Calculations on a free-standing rutile (P42/mnm) GeO2(001) slab with 10 cation layers (2×2 supercell, 8 H2O adsorbed on each surface per 78 Å² cell) with r2SCAN+rVV10 (remark: not checked against measurements) yield a surface stress along the 8.81 Å cell edge (tensile positive) of -1.77 N/m, a surface stress perpendicular to the 8.81 Å cell edge (tensile positive) of -1.76 N/m and a magnitude of the surface shear stress along the 8.81 Å cell edge of 0.00 N/m.